DFT results

With r²SCAN, we obtain for PrRu2Al10 (Cmcm) a shear modulus of 78 GPa and a Young's modulus of 193 GPa.

With AMSET without the carriers' screening of phonons (r²SCAN's bands fitted to HSE06's, with spin-orbit coupling), we obtain for MgHgSe2 (Pmn21, no. 31) a share of polar phonons in the pure crystal's scattering of holes at 600 K of 95 %, a ratio of the best axis's peak power factor with holes at 600 K by AMSET to the worst axis's at that doping of 11.6, a peak power factor with holes at 600 K by AMSET along the best axis of 9.8 μW/(cm K²), a conductivity with 10¹⁹ holes per cm³ at 600 K by AMSET of 12 S/cm and a mobility with 10¹⁹ holes per cm³ at 600 K by AMSET of 8 cm²/(V s).

Calculations on ScCrTeO6 (P-31c) with HSE yield a free path beyond which half of the heat is carried at 300 K by the Boltzmann equation in HSE06 of 49.9 nm and a share of the heat-carrying phonons' scattering that is by four-phonon collisions at 300 K by the Boltzmann equation in HSE06 of 2.5 %.

Calculations on Bi2GeTe4 (R-3m, no. 166) with HSE yield a calculated least direct gap of 0.86 eV. In experiments on Bi2GeTe4 (R-3m), the band gap is 0.2 eV (0 K).

With r²SCAN, we obtain for LiPtGe (P63/mmc, no. 194) a width of the hyperbolic range of photon energy of 0.00 eV, a chroma C* of 20, a lightness L* of 90, a redness a* of -3, a yellowness b* of 20 and a least plasma energy over polarisations of 7.09 eV.

With phonons alone in r²SCAN, at 300 K, we obtain for ScRuGe (P-62m) a mean free path of electrons at 300 K in r2SCAN, with any correction for spin-orbit coupling of 3.8 nm and a phonon-limited resistivity at 300 K of 81.32 μΩ cm.

With r²SCAN with the gap of HSE06, with independent particles, we obtain for zircon-type ScPO4 a film's extinction coefficient k at 193 nm of 0.00 and a film's refractive index n at 193 nm of 2.18.

Calculations on FeCo3 (Fm-3m) with r²SCAN yield a formation energy of -0.08 eV/atom.